First-principles data

Within HSE06, a sheet of PbSe (lead(II) selenide) (-2% biaxial strain in its plane) is found to have an electron affinity χ of 2.81 eV.
A sheet of NiI₂ (nickel(II) iodide) was studied in PBEsol+U (remark: not the ground state), where its electron affinity χ equals 4.43 eV.
Within HSE06, a sheet of I₄SnZn is found to have an electron affinity χ of 3.70 eV.
A sheet of AlHO₂ (+2.4% uniaxial strain in its plane, at right angles to a shortest lattice vector, other dimensions held) was studied in HSEsol (remark: doubtful: the run may have ended in a false, metastable or unconverged electronic or spin state), where its electron affinity χ equals 1.17 eV.
A sheet of GaTe was studied in optB88-vdW, where its electron affinity χ equals 4.06 eV.
Within HSE06, a sheet of InSSbTe₂ (remark: doubtful) is found to have an electron affinity χ of 4.95 eV.
A sheet of Ge₂SbScSe₅ (+2% biaxial strain in its plane) was studied in PBE (remark: doubtful), where its electron affinity χ equals 4.36 eV.
A sheet of BiAsSe2Te was studied in LDA (remark: doubtful), where its electron affinity χ equals 5.11 eV.
A sheet of MoTe₄W was studied in PBE, where its electron affinity χ equals 3.64 eV.
A sheet of Sb2Te3 was studied in LDA, where its electron affinity χ equals 4.46 eV.
Within WC, a sheet of SSe₃W₂ (+3% uniaxial strain along a shortest lattice vector, other dimensions held) is found to have an electron affinity χ of 4.02 eV.
A sheet of SSeSn (+3% biaxial strain in its plane) was studied in RPBE, where its electron affinity χ equals 5.37 eV.